Computed values

Calculations on Fe<sub>In</sub> in bixbyite In<sub>2</sub>O<sub>3</sub> (charge +2, spin 3/2, on the In site with 6 O at a mean 2.18 Å, about S6 symmetry, nucleus: O with 4 In at 2.11 to 2.25 Å, 4.02 Å from the atom with the most spin, mean of 6 alike) with HSE06 yield a ¹⁷O Fermi contact term of -0.45 MHz, an A<sub>dip</sub>(¹⁷O) (A∥ = A<sub>iso</sub> + 2A_dip) of -0.37 MHz, an oxygen-17 quadrupole coupling constant (QCC) of 1.82 MHz, a nuclear quadrupole coupling asymmetry η of 0.66, a Voronoi atomic spin population ρ of -0.001 electrons and a p-projected spin magnetization within the atom's PAW sphere of -0.001 electrons. With harmonic transition-state theory on RPBE//rev-vdW-DF2, we obtain for the elementary step Ti(NH<sub>2</sub>)Br<sub>2</sub>* → Ti(NH)Br<sub>2</sub>* + H* at the N/Ti-terminated (100) surface of TiN a log10(k<sub>1</sub>/s⁻¹), forward step, T = 200 °C of 3.2, a log10(k<sub>1</sub>/s⁻¹), forward step, T = 300 °C of 4.8, a log10(k<sub>1</sub>/s⁻¹), forward step, T = 400 °C of 6.0 and a log10 of the reverse reaction rate per site in s⁻¹ at unit coverages and 300 °C of 6.2. With PBE0-D3(BJ)//ωB97X-D3(BJ), we obtain for gaseous IrF2Cl2 (name: dichlorodifluoroiridium) (remark: not checked against measurements; a ground state's spin is unsure) a first adiabatic ionization energy of 10.65 eV. With one-shot HSE06 on r2SCAN+rVV10 orbitals and geometries, we obtain for a free-standing (101) film of 8 cation layers cut from polar orthorhombic (Pca21) HfO2 (polar axis c, with 1 H2O taken up on each face per 36 Å² cell) (remark: not checked against measurements; includes the effect of the field from its faces' net charge; it may have no barrier to the lower form; only metastable) a surface excess energy per unit area relative to the parent crystal and gaseous H<sub>2</sub>O at 0 K, averaged over both sides of 0.899 J m⁻² and an E<sub>rel</sub> w.r.t. monoclinic P21/c bulk and H<sub>2</sub>O(g) at 0 K of 327.1 meV per cation. With LAK on r2SCAN geometries, we obtain for an O atom (bonded to 2 In and 1 Zn; 1.83 Å from the defect) at interstitial H (charge -1; as a hydroxyl; nearest metals In at 2.5 Å, In at 2.8 Å, In at 2.8 Å, Ga at 2.8 Å and Zn at 2.9 Å) in amorphous indium gallium zinc oxide with an atomic ratio of In:Ga:Zn = 10:1:1 (remark: such values missed their lab check; a learned potential made the glass; it may ionize in a larger cell; metals trap two of the electrons, and in HSE06 such forms are almost never as stable as charge +1; includes a lasting rearrangement of the glass) a C_Q(¹⁷O) of -3.29 MHz. With RPBE//r2SCAN+rVV10, we obtain for the reaction H2(g) + C2H5* → H* + C2H6(g) (exchange with a surface group; the molecule's H atom bonds to the surface group's C atom, and the rest of the molecule stays on the surface) at a surface Ga atom on otherwise clean GaN(11-20) (a neighbouring N bears H, 1.14 nm² cell) (remark: not checked against measurements) an E<sub>ads</sub> before reaction (negative = bound) of 0.06 eV, a ΔE<sub>rxn</sub> from the separated reactants to the separated products of -0.47 eV, a reaction energy excluding product desorption (separated reactants to adsorbed products) of -0.24 eV and an energy needed to release the adsorbed product into the gas phase of -0.22 eV. Calculations on the reaction N-H* + Mo(C6H6)2 → N-Mo(C6H6)(C6H6·H)* on β-Si3N4(0001) with 6.0 OH and 6.0 NH per nm² (1.50 nm² cell) with HSE06-D3(BJ)//r2SCAN+rVV10 (remark: r2SCAN+rVV10 missed its lab check on barriers; a higher saddle may lie on the way; a lower path may exist; from a constrained structure, not a true saddle; its electronic state is in doubt; the path was followed in a higher electronic state; the saddle may be that of another motion; the slab has a lower form) yield an E<sub>a</sub> from the adsorbed state of 2.70 eV. Calculations on C* on Si-terminated TaSi<sub>2</sub>(10-12) (* = surface-bound atom) with rev-vdW-DF2 (remark: this method missed its lab check; the surface itself rearranges) yield an energy of formation from CH<sub>4</sub>(g) and H<sub>2</sub>(g) of 1.87 eV. With ωB97M-V without VV10//ωB97X-D3(BJ), we obtain for gaseous SiMe(CF3) (name: methyl(trifluoromethyl)silicon) a μ of 2.60 D. Calculations on the Mn–Rh pair (neutral atoms, isolated) (lowest electronic state found, classical scattering by the repulsive part of the potential, by centre-of-mass energy) with scalar-relativistic CCSD(T) (remark: not checked against measurements; less sure, as one determinant describes the pair poorly) yield a σ<sub>MT</sub>(E = 100 eV) of 3.69 Å², a σ<sub>MT</sub>(E = 300 eV) of 2.39 Å², a σ<sub>MT</sub>(E = 1000 eV) of 1.36 Å² and a σ<sub>MT</sub>(E = 3000 eV) of 0.728 Å². Calculations on a Zn atom (neighbours O at 1.94, 1.94, 2.12, 2.16 and 2.49 Å; nearest metal Zn at 2.89 Å; 4.74 Å from the defect) at an O vacancy (charge +1; the missing O was bonded to 1 In, 1 Ga and 2 Zn; nearest metals Ga at 1.9 Å, Zn at 2.2 Å, Zn at 2.3 Å, In at 2.5 Å and Zn at 3.3 Å) in InGaZnO<sub>4</sub> with an amorphous structure with r2SCAN (remark: a learned potential made the glass; it may ionize in a larger cell; this form is never the stable one in HSE06) yield a s contribution to the local spin moment in the PAW sphere of 0.006 electrons, a p-projected spin density integrated over the atomic PAW sphere of 0.003 electrons and an on-site d spin population (PAW sphere) of 0.001 electrons. With rev-vdW-DF2, we obtain for the reaction NO* → N* + O* on Sc/Si-terminated ScSi(010) (axes c < a < b) a r(N···O) of the scissile bond in the transition structure of 1.63 angstrom, an imaginary frequency of the transition state (magnitude, rigid slab) of 212 cm-1, a Bader charge on the adsorbate in the transition state (net) of -2.20 e and an E<sub>ZPE</sub>(TS) − E<sub>ZPE</sub>(IS) of -0.02 eV. With transition-state theory on ωB97M-V//r2SCAN+rVV10, we obtain for the reaction OH* + aniline → NHPh* + H2O (surface group's replacement) on non-crystalline SiO<sub>2</sub> with 4.1 surface OH per nm² (1.45 nm² cell) (remark: not checked against measurements; a higher saddle may lie on the way; one patch of a glass that a learned potential made) a log10[k(100 °C)/s⁻¹], starting from the adsorbed state of -10.2, a log10[k(200 °C)/s⁻¹], starting from the adsorbed state of -5.5, a log10[k(300 °C)/s⁻¹], starting from the adsorbed state of -2.5 and a log10[k(400 °C)/s⁻¹], starting from the adsorbed state of -0.3. Calculations on free-standing TiO<sub>2</sub> in the rutile structure (P42/mnm, (001) slab, thickness = 16 cation layers) (bare) with r2SCAN+rVV10 (remark: not checked against measurements) yield a d_7,8 (cation layers numbered from the surface, mean of both surfaces) of 1.260 angstrom and a d_8,9 (cation layers numbered from the surface, mean of both surfaces) of 1.694 angstrom. With a collision-limit estimate on PBE0-D3(BJ), we obtain for the gas-phase reaction HfCl3(OEt) → HfCl3 + OEt (remark: not checked against measurements) a log10 of an upper bound on the high-pressure rate constant in s⁻¹ at 200 °C of -35.3, a log10 of an upper bound on the high-pressure rate constant in s⁻¹ at 300 °C of -25.8 and a log10 of an upper bound on the high-pressure rate constant in s⁻¹ at 400 °C of -19.1. Calculations on the decomposition of surface-bound CH<sub>2</sub>CHC(CCH)CHC to surface-bound CHCHC(CCH)CHC and hydrogen adatom on Ru(10-15) with rev-vdW-DF2 (remark: not checked against measurements) yield a reaction energy with each species adsorbed separately of -0.05 eV. Calculations on a Zn atom (bonded to 4 O; 3.08 Å from the defect) at an O vacancy (charge +2; the missing O was bonded to 1 In and 2 Ga; nearest metals In at 2.0 Å, Ga at 2.6 Å, Ga at 2.7 Å, Zn at 3.1 Å and Zn at 3.3 Å) in amorphous indium gallium zinc oxide with an atomic ratio of In:Ga:Zn = 2:1:1 with r2SCAN (remark: not checked against measurements; a learned potential made the glass; without the cell's charged background, about 0.2 eV higher per unit of positive charge; with the core hole its sign may differ) yield a Zn 1s binding energy shift without final-state effects, relative to the Zn average in the defect-free film of 0.07 eV and an initial-state Zn 1s core-level binding energy shift relative to the same atom in the defect-free structure of 0.30 eV. Calculations on the gas-phase dissociative electron attachment e⁻ + TiEtCl → TiCl⁻ + C2H5 with B2GP-PLYP-D3(BJ)//ωB97X-D3(BJ) (remark: not checked against measurements) yield a 0 K thermochemical threshold energy of 1.40 eV. Calculations on a Si vacancy near the interface of Si3N4 on Si(001) (3.8 Å into the Si from interface 2, at a site bonded to 4 Si) with HSE06 (remark: one site in one model; this method missed its lab check) yield an isotropic HFCC (29Si) of the atom with the largest spin population, charge state +1 of -121.9 MHz. Calculations on a β-Ga<sub>2</sub>O<sub>3</sub>(100) slab in vacuum (6 cation layers, bulk space group C2/m) (indexed on a 12.2 × 3.0 × 5.8 Å cell, in-plane lattice relaxed, with areas as cut, bare) with r2SCAN+rVV10 (remark: not checked against measurements) yield a surface energy γ (mean of both faces) of 0.9 J m⁻², an energy relative to the bulk β (C2/m) phase of 157.5 meV per cation and a magnitude of the vacuum potential step across the slab of 0.00 eV. With rev-vdW-DF2, we obtain for AlF(ads) on Mo(111) (1.2 nm² cell) a WF at 13.3 per nm² of 5.07 eV and an average Bader charge per adsorbate at a coverage of 13.3 nm⁻² of 0.39 e. Calculations on the V<sub>Si</sub>-C<sub>Si</sub> associate in 4H-SiC (P6<sub>3</sub>mc, hexagonal) (4H polytype, charge -3, spin 1/2, on the hexagonal site of Si and the quasi-cubic site of Si, about Cs symmetry, nucleus: Si with 4 C at 1.87 to 1.89 Å, 4.64 Å from the atom with the most spin, mean of 2 alike) with HSE06 yield a Voronoi atomic spin population ρ of 0.007 electrons, an atomic s spin population ρ<sub>s</sub> (PAW sphere) of 0.001 electrons, a p-projected spin magnetization within the atom's PAW sphere of 0.004 electrons and an integrated d spin density inside the atomic PAW sphere of 0.001 electrons. With rev-vdW-DF2, we obtain for an adlayer of NH2 on Si-terminated ZrSi2(021) (axes c < a < b) (0.92 nm² cell) a WF at 1.1 per nm² of 4.41 eV, an average Bader charge per adsorbate at a coverage of 1.1 nm⁻² of -0.72 e, a WF at 4.4 per nm² of 2.98 eV, an average Bader charge per adsorbate at a coverage of 4.4 nm⁻² of -0.76 e, a WF at 6.6 per nm² of 2.33 eV and an average Bader charge per adsorbate at a coverage of 6.6 nm⁻² of -0.77 e. Calculations on O vacancy in the vicinity of the a-InGa<sub>3</sub>Zn<sub>2</sub>O<sub>8</sub>/a-HfO<sub>2</sub> interface (5.0 Å into the amorphous InGa3Zn2O8 from interface 2, at a site bonded to 2 Ga + 1 In) with HSE06 (remark: one site in one model; a metastable level; the glass itself may hold the carrier; includes a wider rearrangement of the stack; this method missed its lab check; includes rebonding) yield an E − E<sub>V</sub> of amorphous InGa<sub>3</sub>Zn<sub>2</sub>O<sub>8</sub> for the vertical +1 → 0 transition of 3.48 eV, an ionic relaxation energy in charge state 0 after a vertical transition from charge state +1 of 1.52 eV, an E − E<sub>V</sub> of amorphous InGa<sub>3</sub>Zn<sub>2</sub>O<sub>8</sub> for the vertical 0 → +1 transition of 0.34 eV, an ionic relaxation energy in charge state +1 after a vertical transition from charge state 0 of 1.62 eV and a ΔQ = (Σ m<sub>i</sub> ΔR_i²)^½ between charge states +1 and 0 of 21.7 amu^½ Å. With PBE0-D3(BJ)/SMD//B3LYP-D4, we obtain for the aqueous oxidation of the Si-H bond of Si(GeH3)3-H (a cluster model of SiGe) by HO2⁻ (3 further explicit waters, etchant at 1 mol/L, multistep oxidation) (remark: this method missed its lab check) a G(reactant complex) − G(separated reactants) at 25 °C of 19.9 kJ mol⁻¹, a ΔG<sub>TS1</sub> relative to the sum of the isolated reactants (Si–O bond making, T = 25 °C) of 42.6 kJ mol⁻¹, a free energy of the adduct intermediate relative to the isolated reactants at 25 °C of 23.0 kJ mol⁻¹, a Gibbs free energy of TS2 (H–O bond formation, Si–H and O–O bond cleavage) relative to the separated reactants at 25 °C of 79.2 kJ mol⁻¹ and a G(product complex) − G(separated reactants) at 25 °C of -407.0 kJ mol⁻¹. Calculations on the Ir(111) surface carrying 11.8 adsorbed iodine atoms per nm², with no termination before adsorption (0.76 nm² cell) with r2SCAN+rVV10 (remark: a rebuilt layer, which a real surface needn't reach; from a provisional projection) yield an average I–Ir ICOHP of added I bonded to 1 Ir of -2.42 eV and an average I–Ir ICOBI of added I atoms coordinated to 1 Ir of 0.54. Calculations on the (110) facet of CoSi<sub>2</sub>, Co/Si-terminated, with adsorbed NH<sub>2</sub> (1.21 nm² cell) with r2SCAN+rVV10//rev-vdW-DF2 (remark: not checked against measurements; the surface itself rearranges; at best metastable in rev-vdW-DF2; a forced packing, past saturation) yield an average formation energy per adsorbate with respect to NH<sub>3</sub> and H<sub>2</sub> gases, 14.8 adsorbates/nm² of -0.08 eV. Calculations on the reaction Zn* + CH3COOH(g) → Zn(CH3COO)* + H* (on O) at a top Zn atom (originally bonded to 3 O) on bare wurtzite ZnO(10-10) (1.34 nm² cell) with r2SCAN+rVV10 (remark: not checked against measurements) yield a reaction energy of the ligand uptake step of -2.38 eV. With HSE06+D3(BJ)//r2SCAN+rVV10, we obtain for a 2-atom W cluster on fluorinated α-Al2O3(0001), with 15.3 bridging F per nm² (lowest form found, unreacted with the surface) (remark: the same calculation in r2SCAN+rVV10 missed its lab check; the flat form isn't level) a binding energy per atom relative to isolated adatoms (positive = bound) of 1.68 eV, an energy required to detach a single atom from the cluster onto the bare surface as an isolated adatom of 3.35 eV and an energy released per atom on forming the adsorbed cluster from free gas-phase atoms (positive if exothermic) of 2.01 eV. Calculations on the etch step *WCl4 + *Cl → WCl5(g) (the W is an adatom, and takes Cl from the terrace) on W(110) with 3.5 Cl per nm² on its terrace (1.13 nm² cell) with rev-vdW-DF2//r2SCAN+rVV10 (remark: not checked against measurements; the open-shell product is less sure) yield an effective barrier including desorption, defined as the largest rise from any state to a later state of 6.41 eV. Calculations on Ag on Ge's site in diamond-cubic Ge (Fd-3m) (net spin 1 μB at charge 0 and 2 μB at charge -1) with r2SCAN (remark: the spin is unsure; depends on the cell's size; such values missed their lab check) yield an E(q = 0, R<sub>eq</sub> of q = -1) − E(q = 0, R<sub>eq</sub> of q = 0) of 0.02 eV, a Huang–Rhys factor in charge state 0, starting from the geometry of charge state -1 of 2.8, an effective phonon energy ħΩ in charge state 0, along the 0/-1 configuration coordinate of 9 meV, an E(q = -1, R<sub>eq</sub> of q = 0) − E(q = -1, R<sub>eq</sub> of q = -1) of 0.04 eV, a Huang–Rhys factor in charge state -1, starting from the geometry of charge state 0 of 4.3 and an effective phonon energy ħΩ in charge state -1, along the 0/-1 configuration coordinate of 8 meV. Calculations on the band of the O-H stretch of OH bonded to Hf and Si (one mode per cell) at the reacting site after the step O-H* + HfCl4 → O-HfCl3* + HCl on Si(100)-(2×1), with one OH and one H on each dimer, and every OH on the same side of the row (1.2 nm² cell) with r2SCAN+rVV10 (remark: the product may have lower forms) yield a harm. freq. of 3684 cm-1, an anharmonic vibrational frequency in the Morse approximation of 3492 cm-1 and an ω<sub>harm</sub> (D in place of H) of 2681 cm-1.